{"compound": "CoPd2", "space_group": "C2/m", "system": "spin-polarized, FM", "method": "DFT-PBEsol", "magnetic moment per atom [μB per atom]": 0.9}
{"compound": "VSe", "space_group": "P63/mmc", "system": "under biaxial strain of -1.2% in the (10-10) plane", "method": "DFT (LDA)", "remark": "not the ground state", "magnetic moment per atom [μB per atom]": 1.3}
{"compound": "Ca2Co2Cu", "space_group": "Immm", "system": "parallel magnetic moments", "method": "AM05", "remark": "doubtful", "magnetic moment per atom [μB per atom]": 0.3}
{"compound": "Fe3Ni", "space_group": "P2/m", "method": "MS1", "magnetic moment per atom [μB per atom]": 2.2}
{"compound": "USiS", "space_group": "P4/nmm", "method": "rVV10", "magnetic moment per atom [μB per atom]": 0.7}
{"compound": "NbCr3C4", "space_group": "Pm-3m", "method": "DFT (LDA)", "magnetic moment per atom [μB per atom]": 0.1}
{"compound": "Cs2MnF4", "space_group": "I4/mmm", "method": "HISS", "remark": "not the ground state", "magnetic moment per atom [μB per atom]": 0.7}
{"compound": "Sn2MnSe3S3", "space_group": "Cm", "system": "under biaxial strain of +1% in the (001) plane", "method": "r2SCAN+rVV10", "magnetic moment per atom [μB per atom]": 0.3}
{"compound": "URh2Ge2", "space_group": "Fmmm", "method": "DFT-r2SCAN", "magnetic moment per atom [μB per atom]": 0.0}
{"compound": "SmAgPb", "space_group": "P63mc", "method": "DFT-PBEsol", "magnetic moment per atom [μB per atom]": 1.9}
{"compound": "Ti2Nb2CrN5", "space_group": "R3m", "method": "DFT-r2SCAN", "magnetic moment per atom [μB per atom]": 0.3}
{"compound": "UFe2P2", "space_group": "P4/nmm", "system": "+1.5% biaxial strain in the (001) plane, other dimensions held", "method": "MS1", "magnetic moment per atom [μB per atom]": 0.0}
{"compound": "Zr5Ti3Co2Ag6", "space_group": "I4mm", "system": "at 10 GPa", "method": "DFT-PBEsol", "magnetic moment per atom [μB per atom]": 0.0}
{"compound": "Mg3HfTi2Ag6", "space_group": "Cmmm", "method": "AM05", "magnetic moment per atom [μB per atom]": 0.1}
{"compound": "Co2Al5", "space_group": "R-3m", "system": "spins ferromagnetic", "method": "DFT-PBEsol", "magnetic moment per atom [μB per atom]": 0.1}
{"compound": "IrCr2SbO8", "space_group": "Cmmm", "method": "MGGAC", "remark": "doubtful", "magnetic moment per atom [μB per atom]": 0.3}
{"compound": "VSn2Pt2S10", "space_group": "P-3m1", "method": "PBE0", "magnetic moment per atom [μB per atom]": 0.1}
{"compound": "hcp Co", "space_group": "P63/mmc", "method": "DFT-HSE06", "remark": "doubtful: the run may have ended in a false, metastable or unconverged electronic or spin state", "magnetic moment per atom [μB per atom]": 1.9, "experiment": "saturation moment per atom 1.72 μB (extrapolated to 0 K)"}
{"compound": "LiFeBr2I2", "space_group": "C2", "system": "+1.5% equibiaxial strain in (001), other strain components zero", "method": "rSCAN", "magnetic moment per atom [μB per atom]": 0.0}
{"compound": "LaCrCl2F4", "space_group": "I4/mmm", "system": "+2% equibiaxial strain in (001), other strain components zero", "method": "DFT-PBEsol", "magnetic moment per atom [μB per atom]": 0.4}
{"compound": "Ba5V5O14", "space_group": "P-3m1", "method": "r2SCAN-L", "magnetic moment per atom [μB per atom]": 0.3}
{"compound": "FePtPdCo", "space_group": "I-4m2", "method": "DFT (LDA)", "magnetic moment per atom [μB per atom]": 1.4}
{"compound": "FeAl", "space_group": "Pnma", "method": "v2-sregTM", "magnetic moment per atom [μB per atom]": 1.0}
{"compound": "monoclinic NiWO4", "system": "90° spiral spin structure", "method": "DFT-HSE06", "magnetic moment per atom [μB per atom]": 0.0}
{"compound": "A-type Eu2O3", "space_group": "P-3m1", "method": "DFT-r2SCAN", "magnetic moment per atom [μB per atom]": 2.4}
{"compound": "Co3AgAl4", "space_group": "Im-3m", "method": "DFT-PBEsol", "magnetic moment per atom [μB per atom]": 0.1}
{"compound": "Ba4NiAgO8", "space_group": "Cmmm", "system": "-1% uniaxial strain along [100]", "method": "DFT-r2SCAN", "magnetic moment per atom [μB per atom]": 0.0}
{"compound": "L12 CrPt3", "space_group": "Pm-3m", "system": "+1.5% biaxial strain in the (110) plane", "method": "DFT-r2SCAN", "magnetic moment per atom [μB per atom]": 0.7, "experiment": "unstrained CrPt3 (Cu3Au type, Pm-3m): saturation moment per atom 0.545 μB (0 K, ordered state)"}
{"compound": "Fe8Zn", "space_group": "I4/mmm", "method": "DFT-PBEsol", "magnetic moment per atom [μB per atom]": 1.9}
{"compound": "V2Co3Pd", "space_group": "C2", "system": "using the V2Co3Ni cell parameters", "method": "SOGGA11", "magnetic moment per atom [μB per atom]": 0.2}
{"compound": "Mn2Ru2PdPt5Ni6", "space_group": "Fmm2", "method": "DFT-r2SCAN", "magnetic moment per atom [μB per atom]": 1.2}
{"compound": "TiCo2Ga", "space_group": "Fm-3m", "method": "DFT-HSE06", "remark": "doubtful", "magnetic moment per atom [μB per atom]": 0.3, "experiment": "saturation moment per atom 0.188 μB (L2_1)"}